ScHf3C2S2 (P3m1), (11-20) surface, 8.4 Å film by HSEsol -> calculated E_gap 0.00 eV
Ca3N2 (P-3m1), (10-11) surface, 17.8 Å film by TASK (remark: doubtful: the result may have an error that comes from the set-up or the analysis) -> calculated E_gap 1.52 eV [lab value: bulk Ca3N2 (α, anti-bixbyite, Ia-3): band gap 1.55 eV]
Ta2Nb2CrN5 (I4mm) by HSE06 (remark: not the ground state) -> calculated E_gap 0.00 eV
ZnWN2 (P63/mmc), (11-20) surface, 4.3 Å film by HSE06 -> calculated E_gap 0.65 eV